| compound | symmetry | method | permittivity at 633 nm (ε1) | permittivity at 633 nm (ε2) |
|---|---|---|---|---|
| Hg2SeS | I-42d | r2SCAN+rVV10 | 9.1 | 4.5 |
| LaYAu2Ga2 | P-3m1 | r2SCAN | -1.7 | 16 |
| Y4GeSb2Te | P2/m | r2SCAN+rVV10 | 7.5 | 12 |
| intermetallic YZrCu2 | P4/mmm | r2SCAN | -1.3 | 14 |
| intermetallic HoPt | Pnma | r2SCAN | 1.2 | 13 |
| barium palladium antimonide (Ba3Pd2Sb3) | Cmcm | r2SCAN+rVV10 | 6.0 | 7.6 |
| La6Ge3TeS2 | C2/m | r2SCAN+rVV10 | 4.9 | 7.9 |
| intermetallic BaRhZn2 | R-3m | r2SCAN | -6.1 | 14 |
| TiVGeC | P-3m1 | r2SCAN | 2.8 | 18 |
| La3Cu3Zn | Cmcm | r2SCAN | -12 | 18 |
| ordered SrIn2.5Ga1.5 | P-4m2 | r2SCAN | -1.8 | 27 |
| intermetallic Ti4MnRu3 | P4/mmm | r2SCAN | 14 | 31 |